Compound, Space group, experiment, Theory, Remark, Result
Cr2 F12 Ga1 K4, I4_1md, -, r2SCAN+U, -, computed band gap E_g 1.46 eV
Ge1 Se3 Sr1 Th2, Cc, -, r2SCAN+rVV10, -, formation energy per atom -1.72 eV/atom
F5 Li2 Mn1, C2/c, -, r2SCAN+rVV10, -, B_0 60 GPa
CsBaBiO4, I4mm, -, r2SCAN, -, formation energy per atom -1.78 eV/atom
Ir1 K3 O2, P4_2/mnm, -, r2SCAN, -, computed band gap E_g 1.60 eV
AgAuF4, Immm, -, r2SCAN, -, formation energy per atom -1.22 eV/atom
Eu2H3Br, P-3m1, -, r2SCAN, -, cell volume per atom 16.8 A^3/atom
TlLaTe2, P63/mmc, -, r2SCAN, -, net magnetic moment μ 0.00 μB/atom
YF3, P63/mmc, -, HSE06, -, computed lowest direct bandgap 7.15 eV
Sb1 Si1 Zr1, Pnma, -, r2SCAN, -, net magnetic moment μ 0.00 μB/atom
Se4 Te1 Tl2, C2/m, -, r2SCAN+rVV10, -, B_0 29 GPa
In1 K2 Te4 Tl1, I-42m, -, HSE06, -, computed band gap E_g 1.06 eV
Lu1 Nb1 O4, P4/nbm, -, r2SCAN+U, -, formation energy per atom -3.51 eV/atom
α-Cs2MoO4, -, -, r2SCAN+U, -, computed band gap E_g 5.11 eV
hexagonal GdCl3, -, saturation magnetisation = 0.845 T (extrapolated to 0 K), r2SCAN+rVV10, the magnetic order is undecided, maximum local magnetic moment 6.98 μB; magnetisation μ_0M 0.85 T; magnetic energy difference ΔE = E_other − E_FM (lowest-energy other order) 0.0 meV per magnetic atom
Bi4 Pb5 Pd1, I-4, -, r2SCAN, -, formation energy per atom -0.02 eV/atom